Simulation summary

[DD-PBE0] chlorine substituting for oxygen in amorphous gallium zinc oxide with Ga:Zn = 1:2, mean over sites (remark: a learned potential made the glass; not checked against measurements): O-vacancy filling reaction energy vs. ½Cl2 (q_empty = 0, q_filled = +1, E_F at CBM, favorable below zero) = -1.25 eV, O-vacancy filling reaction energy vs. ½Cl2 (q_empty = +2, q_filled = +1, E_F at CBM, favorable below zero) = -3.15 eV
[HISS] O-site Cl dopant in amorphous InGaZnO (In/Ga/Zn = 3/2/1), at an O site originally bonded to Ga at 1.88 Å, Ga at 1.89 Å, In at 2.25 Å, In at 2.29 Å (remark: a learned potential made the glass; not checked against measurements; one site in one model; includes a lasting rearrangement of the glass): O-vacancy filling reaction energy vs. ½Cl2 (q_empty = 0, q_filled = +1, E_F at CBM, favorable below zero) = -1.70 eV, O-vacancy filling reaction energy vs. ½Cl2 (q_empty = +2, q_filled = +1, E_F at CBM, favorable below zero) = -2.91 eV
[HSE06] chlorine substituting for oxygen in amorphous indium gallium oxide with In:Ga = 3:1, at an O site originally bonded to Ga at 1.89 Å, Ga at 1.98 Å, In at 2.15 Å, In at 2.45 Å (remark: a learned potential made the glass; not checked against measurements; one site in one model; includes a lasting rearrangement of the glass): O-vacancy filling reaction energy vs. ½Cl2 (q_empty = 0, q_filled = +1, E_F at CBM, favorable below zero) = -2.11 eV, O-vacancy filling reaction energy vs. ½Cl2 (q_empty = +2, q_filled = +1, E_F at CBM, favorable below zero) = -0.47 eV
[HSE06 (relaxed in HSE06)] O-site Cl dopant in amorphous InGaZnO (In/Ga/Zn = 5/1/3), at an O site originally bonded to Zn at 2.10 Å, In at 2.10 Å, In at 2.12 Å, In at 2.33 Å (remark: a learned potential made the glass; not checked against measurements; one site in one model; includes a lasting rearrangement of the glass): O-vacancy filling reaction energy vs. ½Cl2 (q_empty = 0, q_filled = +1, E_F at CBM, favorable below zero) = -2.02 eV, O-vacancy filling reaction energy vs. ½Cl2 (q_empty = +2, q_filled = +1, E_F at CBM, favorable below zero) = -1.60 eV